- a Ga dangling bond (backed by two As and one O) near the interface of Al2O3 on cation-terminated In0.5Ga0.5As(001), 0.5 Å into the In0.5Ga0.5As from interface 1, the upper cation-terminated (001) face of In0.5Ga0.5As against Al2O3, total charge 0, reaction: among the atoms of Ga• + NH3, a step that breaks N-H and forms Ga-H and Al-O: LC-ωPBE + transition-state theory with a kT/h prefactor (remark: one path at one site in one model; a more direct path may be much lower; an end point may not be fully relaxed; the path dips below its end; the products have a lower arrangement; not checked against measurements) log10 kr (s⁻¹, ZPE-corrected, T = 125 °C) 7.6, log10 kr (s⁻¹, ZPE-corrected, T = 400 °C) 10.0
- the reaction Si2H6* → 2 SiH3* on Mo(321) precovered with 3.6 N(CH3)2 per nm², 1.11 nm² cell: harmonic transition-state theory on rev-vdW-DF2 (remark: this method missed its lab check on clean surfaces' barriers; an adsorbed state may be short-lived; only a state on top of the layer, and a chemisorbed one may have been missed; it may split as it lands; the layer rearranges into a higher form than its reference, and a lower one may exist; getting through the layer probably has a higher barrier; only an estimate, as no saddle converged) lg(k_fwd/s⁻¹) at 200 °C 11.9, lg(k_fwd/s⁻¹) at 300 °C 11.6, lg(k_fwd/s⁻¹) at 400 °C 11.3
- the aqueous cleavage of the Ge-N bond of Ge(OH)3-NHGeH3 (a cluster model of germanium oxynitride) by water, 3 further explicit waters, in pure water, associative path: LC-ωPBE-D3(BJ)/SMD//B3LYP-D4 (remark: this method missed its lab check) Gibbs free energy of the reactant complex relative to the separated reactants at 25 °C 13.5 kJ mol⁻¹, first transition-state Gibbs energy referenced to infinitely separated reactants (germanium–oxygen bond formation and 2 hydrogen transfers, 25 °C) 56.8 kJ mol⁻¹, ΔG of the adduct intermediate with respect to the separate reactants at 25 °C 0.4 kJ mol⁻¹, Gibbs free energy of TS2 (Ge–N bond cleavage) relative to the separated reactants at 25 °C 18.1 kJ mol⁻¹, Gibbs free energy of the product complex relative to the separated reactants at 25 °C 9.9 kJ mol⁻¹
- HfO2/SiO2 on Si0.5Ge0.5(001) strained to Si, O atom (bonded to 2 Si at 1.65 to 1.66 Å with an angle of 160°; 2.8 Å from the defect's centre; 2.4 Å into the amorphous SiO2 from the Si0.5Ge0.5/SiO2 interface at the channel's upper face) at a Si dangling bond (backed by one Ge, one O and one Si) with added OH (charge 0; 0.2 Å into the amorphous SiO2 from the Si0.5Ge0.5/SiO2 interface at the channel's upper face) in a stack: PBEsol ΔSCF on HSE06 geometries (remark: atoms' shifts narrowly missed their lab check; one small model of the interface; the alloy is an ordered stand-in) O 1s core-level shift relative to the mean binding energy inside the defect-free amorphous SiO2 on the channel's upper face 0.27 eV, initial-state part of the O 1s CLS referenced to the defect-free amorphous SiO2 mean line on the channel's upper face 0.47 eV, final-state contribution to the O 1s core-level shift, referenced to the mean line in the defect-free amorphous SiO2 on the channel's upper face -0.20 eV
- monoclinic HfO2(-111) hydroxylated to 2.3 bridged and 2.3 terminal OH groups/nm², Hf atom (in C16H41HfN4; bonded to 4 N, and to O of the surface) of reacted Hf(NEt2)4 (turned into C16H41HfN4 (with H from the slab, on O)), at a coverage of 0.57/nm²: HSE06 ΔSCF on r²SCAN+rVV10 geometries (remark: its lab check passed, but had no case like this; other products may be lower; less sure for a transition metal in a compound) Hf 4f7/2 relative binding energy (substrate line set to zero) -1.23 eV
- Ge•(Si₂Ge) dangling bond near the relaxed Si0.25Ge0.75(001)/SiO2 boundary, 0.9 Å into the Si0.25Ge0.75 from interface 1, total charge 0, reaction: Ge• + HF → Ge-F + H: HSE06 + transition-state theory with a kT/h prefactor (remark: one path at one site in one model; the released atom ends up bonded, not free; an end point may not be fully relaxed; the products have a lower arrangement; not checked against measurements) log10 kr (s⁻¹, ZPE-corrected, T = 125 °C) 2.5, log10 kr (s⁻¹, ZPE-corrected, T = 400 °C) 7.0
- amorphous In-Ga-Zn-O (In:Ga:Zn = 3:1:1), Zn atom (neighbours O at 1.93, 2.06, 2.07 and 2.08 Å; nearest metal In at 3.06 Å; 3.12 Å from the defect) at an O vacancy holding one H (charge 0; as H on metal; the missing O was bonded to 2 In and 2 Zn; nearest metals Zn at 1.9 Å, In at 2.3 Å, In at 2.3 Å, Zn at 2.5 Å and Zn at 3.1 Å): r2SCAN (remark: a learned potential made the glass; it may ionize in a larger cell; this form is never the stable one in HSE06) integrated s spin density within the atom's PAW sphere 0.018 electrons, p-projected spin density integrated over the atomic PAW sphere 0.012 electrons, nd↑ − nd↓ in the atom's PAW sphere 0.007 electrons
- cubic gallium(III) antimonide [F-43m], hydrostatic pressure fixed at 4 GPa: RPBE a-axis length 6.115 angstrom; vs experiment: GaSb (zincblende, F-43m) at ambient pressure: a = 6.13 Å
- the reaction CH3OH* → CH3O* + H* on Ru(10-15) precovered with 5.9 C2H5 per nm², 1.35 nm² cell: RPBE//rev-vdW-DF2 (remark: the layer has a lower arrangement that the search missed; the search may have missed a lower arrangement of the layer; any barrier to entering the layer is left out) TS energy vs. gas-phase reactant 1.52 eV
- corundum (aluminium oxide), native O interstitial complexed with substitutional Hf on the Al site, charge +1, atom: O with 1 O at 1.43 Å, 1 Al at 1.73 Å and 1 Hf at 2.25 Å, part of the defect: HSE06 ΔSCF on r²SCAN geometries (remark: such values missed their lab check) change in oxygen 1s binding energy from its perfect-crystal value 2.19 eV
- Nb_5 cluster adsorbed on Cu(100), unreacted with the surface: RPBE (remark: the same calculation in r2SCAN+rVV10 missed its lab check) energy difference between heaped or upright and flat-lying structures (former minus latter) -0.14 eV
- ceria (cerium(IV) oxide) [Fm-3m], substitutional Er on the Ce site, μi = μi(pure element) for every species: HSE06 (remark: a hybrid suits this metal reservoir poorly; the guest's 4f shell is frozen; not checked against measurements) defect formation enthalpy with the Fermi energy at midgap 2.08 eV, lowest-formation-energy charge state at midgap -1 e, E_f(q = +3, EF = E_VBM) 0.12 eV, E_f(q = +2, EF = E_VBM) 0.51 eV, E_f(q = +1, EF = E_VBM) 1.56 eV, E_f(q = -1, EF = E_VBM) 3.89 eV
- Fd-3m Si_(1−x)Mg_x with x = 0.781% (3.9×10²⁰ substitutional Mg atoms per cm³), regularly spaced neutral dopants, constrained to the pristine r2SCAN cell, no SO coupling: r2SCAN (remark: not checked against measurements; its carriers are neither clearly free nor bound; the valence band edge is ill-defined) ΔE on doping, lowest split VBM level (minority spin) -0.168 eV, host VBM character of the lowest VBM-derived minority-spin level 64 %, dopant-induced shift ΔE of the second-lowest sublevel of the minority-spin valence-band edge 0.457 eV, spectral weight of the second-lowest VBM-derived level (minority spin) 34 %
- N on O's site with added H near the interface of amorphous Al2O3 on β-Ga2O3(-201), 3.3 Å into the β-Ga2O3 from interface 1: TASK (remark: one site in one model; the passivant doesn't stay bonded at the defect; includes a wider rearrangement of the stack; an unsure charge correction; the same calculation in HSE06 missed its lab check) (+5/+3) charge transition level above the VBM of β-Ga2O3 0.27 eV
- Mo_Al near the amorphous Al2O3/MoS2 monolayer heterointerface, 2.9 Å into the amorphous Al2O3 from interface 1, at a site bonded to 4 O, Fermi level at the VBM of monolayer MoS2, against bcc Mo and fcc Al: r²SCAN+rVV10 (remark: one site in one model; not converged with the cell's size; not checked against measurements) ΔEf, charge state +1 3.10 eV
- reaction Rh(EtCp)(chd)* → Rh(cyclo[C(CHCH3)CHCHCHCH])(chd)* + H* on Rh(111) precovered with 1.3 (EtCp) per nm², 1.57 nm² cell, chd: 1,3-cyclohexadiene: harmonic transition-state theory on optB88-vdW//rev-vdW-DF2 (remark: the same calculation in rev-vdW-DF2 missed its lab check on clean surfaces' barriers; may be too fast, as any rise to the separated fragments isn't counted) lg(k_fwd/s⁻¹) at 200 °C 8.6, lg(k_fwd/s⁻¹) at 300 °C 9.4, lg(k_fwd/s⁻¹) at 400 °C 9.9
- α-cristobalite SiO2(101) with 4.9 single silanols per nm², band of the symmetric C-H stretch of CH3 bonded to C (mixed with the antisymmetric C-H stretch of CH3 bonded to N; one mode per cell) at the reacting site before the step O-Hf(NEtMe)(OH)2* + H2O → O-Hf(OH)3* + HNEtMe (earlier: Hf(NEtMe)4 binds at O-H and loses NEtMe as HNEtMe, then H2O replaces the grafted group's NEtMe with OH, releasing HNEtMe (twice)), 1.6 nm² cell: rev-vdW-DF2 (remark: not checked against measurements) IIR per cell (E ⊥ surface) 0.1 km/mol
- amorphous ZrO2 sandwiched between TiN(001) electrodes with 5.2 additional O atoms/nm², N atom (bonded to 6 Ti at 2.07 to 2.15 Å; 3.0 Å from the defect's centre; 2.2 Å into the electrode from the electrode's other outer plane) at O on N's site (4.3 Å into the electrode from the electrode's outer plane) in a stack: r2SCAN (remark: one small model of the interface) q_Bader(N) in the ground state -1.83 e
- Cl loss from Ta(CH3)3Cl2* to give Ta(CH3)3Cl* and Cl* on the Al-terminated (110) facet of Al3Ta already carrying 17.2 H adatoms per nm², slab area 1.4 × 10⁻¹⁴ cm² per cell: rev-vdW-DF2 (remark: the barrier may be too high, as the path starts above the reactants' lowest state; the surface itself rearranges; the layer rearranges into a higher form than its reference, and a lower one may exist; the search may have missed a lower arrangement of the layer; may include a further rebuilding of the surface) Ta-Cl bond length in the transition state (breaking bond) 3.21 angstrom, magnitude of the imaginary vibrational wavenumber at the saddle point, slab kept rigid 36 1/cm, net Bader charge on the adsorbate in the activated complex -0.30 e, ΔZPE‡ (forward) -0.03 eV
- gaseous Ir(NMe2)2, name: bis(dimethylamido)iridium: G0W0@ωB97X-D3(BJ)//ωB97X-D3(BJ) (remark: not checked against measurements) binding energy of occupied level 7, counted from the highest, with levels of like energy grouped 10.0 eV, binding energy of occupied level 8, counted from the highest, with levels of like energy grouped 10.2 eV, binding energy of occupied level 9, counted from the highest, with levels of like energy grouped 10.9 eV, binding energy of occupied level 10, counted from the highest, with levels of like energy grouped 13.1 eV, binding energy of occupied level 11, counted from the highest, with levels of like energy grouped 13.4 eV, binding energy of occupied level 12, counted from the highest, with levels of like energy grouped 13.8 eV
- attack of HF2⁻, accompanied by NH4⁺, that cleaves the W–O bond of WO2(OH)-OWO2OH (a molecular model of WO3) in water, microsolvated by 3 additional H2O, c(preassociated etchant) = 1 mol/L, entering ligand first adds to the metal center: PBE0-D3(BJ)/SMD//B3LYP-D4 (remark: this method missed its lab check; the vibrations don't confirm a saddle; includes the metal's uptake of water; the metal may hold too few waters; forms with a further bridge, which can be much lower, were left out) TS3 free energy vs. free reactants (W-O bond rupture, 25 °C) -33.9 kJ mol⁻¹
- magnesia, missing Mg atom complexed with substitutional B on the Mg site, charge 0, spin 1/2, about Cs symmetry, nucleus: O with 6 Mg at 2.08 to 2.14 Å, 2.95 Å from the atom with the most spin, mean of 2 alike: PBEsol on HSE06 geometries (remark: HSE06, which gave the structure, may spread the hole too far) ¹⁷O isotropic hyperfine coupling constant -2.04 MHz, ¹⁷O dipolar hyperfine coupling T (A∥ = a_iso + 2T) -6.96 MHz, ¹⁷O CQ -0.79 MHz, net spin within the atom's Voronoi cell 0.043 electrons
- single Ti atom inserted into an amorphous SiCN:H network with 21 at.% H, EF = E_CBM − Eg/2: HSE06 on r²SCAN geometries (remark: not checked against measurements; the glass is a bond-switching model; no lower charge was tried; the guest binds to a flaw of the glass in some cells) stable charge state q 0.00 e
- zinc-blende GaAs [F-43m], N on As's site next to O on As's site, charge 0, spin 1/2, about Cs symmetry, nucleus: As with 4 Ga at 2.45 to 2.46 Å, 6.28 Å from the atom with the most spin, mean of 2 alike: r²SCAN on HSE06 geometries (remark: this charge is never the stable one) net spin within the atom's Voronoi cell 0.016 electrons